First-principles data

Within DFT (r2SCAN), In on Al's site near the interface of amorphous Al2O3 on amorphous InGa3Zn2O8 (2.3 Å into the amorphous Al2O3 from interface 2, at a site bonded to 4 O) (remark: one site in one model; shallow levels aren't counted) is found to have a stable charge state at the VBM of amorphous InGa3Zn2O8 of 2 e and a charge state of lowest formation energy at the conduction band minimum of amorphous InGa3Zn2O8 of 0.00 e. interstitial O near the a-HfO2/a-InGa3Zn2O8 interface (5.9 Å into the amorphous InGa3Zn2O8 from interface 1, bonded to 1 Ga + 1 O + 1 Zn at charge 0, bonded to 3 Ga at charge -2) was studied in HISS (remark: one site in one model; shallow levels aren't counted; includes a wider rearrangement of the stack; its depth differs with its charge), where its stable charge state at the VBM of amorphous InGa3Zn2O8 equals 0.00 e and its charge state of lowest formation energy at the conduction band minimum of amorphous InGa3Zn2O8 equals -2 e.